Calculated properties

crystal; space group; system; method; remark; result
Ba₃Cr₂S₆; R3̄c; (112̄0) face, 2 Ba termination above 2 S, from the bulk band edges; r²SCAN; -; VBM depth below vacuum 3.4 eV
Sr6Y2Al4O15; C2; (001) surface, ending in half a plane of Sr over O, from the bulk band edges; HSE06; -; VBM depth below vacuum 4.6 eV
Ca₅Zn₃; I4/mcm; (101) face, Ca termination above Ca and Zn and, on the other side, Ca termination above Zn; r²SCAN; -; "average surface energy 0.70 J/m2; mean direction-averaged surface stress (tensile positive) 0.6 N/m"
ZnAlAsS; R3m; Li substitutional on Zn (Li_{Zn}), in the growth that favours it most; r2SCAN with HSE06 band edges; further charges may be stable; defect formation energy at mid-gap 0.28 eV